compound & symmetry & functional & theoretical smallest direct gap [eV] \\
\hline
Bi$_{2}$Mg$_{2}$Ca & P-3m1 & GW (G0W0@PBE) & 1.046 \\